Computed values

| Formula | Space group | Case | Theory | Remark | ⁷³Ge quadrupolar coupling constant [MHz] | Asymmetry parameter η | Local spin population from Voronoi analysis [electrons] | Integrated s spin density inside the atomic PAW sphere [electrons] | Atomic p spin population ρ_p (PAW sphere) [electrons] | Integrated d spin density inside the atomic PAW sphere [electrons] |
|---|---|---|---|---|---|---|---|---|---|---|
| alpha-quartz GeO2 | P3121 | B on Ge's site, charge +1, spin 1, about C1 symmetry, nucleus: Ge with 4 O at 1.72 to 1.83 Å, 4.13 Å from the atom with the most spin | hybrid DFT (HSE06) | a lower, rearranged state exists | -41.1 | 0.49 | -0.007 | -0.004 | -0.009 | 0.003 |